Q: What does PET-OMat-S (machine-learned potential) give for TiNb<sub>2</sub>Al<sub>9</sub> (No. 69) (at 7.5 GPa)?
A: The lowest optical phonon at the zone centre (negative if imaginary) is 130.2 cm⁻¹.

Q: What does PBEsol give for HfTa<sub>3</sub>C<sub>2</sub>As<sub>2</sub> (No. 156)?
A: The formation energy is -0.79 eV per atom.

Q: What does PBEsol give for CaMg5As4 (P-3m1)?
A: The formation energy is -0.77 eV per atom.

Q: What does r2SCAN give for AlB2-type ScB<sub>2</sub> (-0.8% equibiaxial strain in (0001))?
A: The density of states within about 0.2 eV of the Fermi level is 0.282 states/eV per atom, the mean Fermi velocity is 6.332 10⁵ m/s, the energy relative to the unstrained cell is 2.651 meV/atom and the mean in-plane stress, positive in tension is -4.459 GPa.

Task: estimate the HSE06 result for Sn2Mg2S3Se (Pmm2) (remark: without LO-TO splitting).
Answer: highest zone-center phonon frequency 338 cm⁻¹

Task: estimate the r2SCAN result for SiSn (No. 24).
Answer: transverse speed of sound in a polycrystal 3.030 km/s and elastic Debye temperature 333.8 K

Q: What does r2SCAN give for BaHfN<sub>2</sub> (No. 129)?
A: The lowest optical phonon at the zone centre (negative if imaginary) is 71.18 cm⁻¹.

Task: estimate the HSE06 result for RbZnCdBO<sub>3</sub>Cl<sub>2</sub> (No. 146).
Answer: volume 23.9 Å³ per atom

Q: What does r2SCAN give for LuY<sub>4</sub> (No. 87)?
A: The volume is 32.3 Å³ per atom.

Task: estimate the PBEsol result for Au<sub>4</sub>Si (No. 121) (under uniaxial strain of -1.5% in the [110] direction).
Answer: lowest optical phonon at the zone centre (negative if imaginary) 33.43 cm⁻¹

Q: What does PBEsol give for La<sub>2</sub>Co<sub>5</sub>PtAl<sub>4</sub> (No. 65) (remark: doubtful: the cell and its end members may not have kept one structure)?
A: The energy of mixing from LaPt3Al2 and LaCo3Al2 in the P6/mmm structure is -16.73 meV/atom.

Task: estimate the PET-OMat-S (machine-learned potential) result for LiAgAl2Te4 (I-42m).
Answer: bulk modulus 35 GPa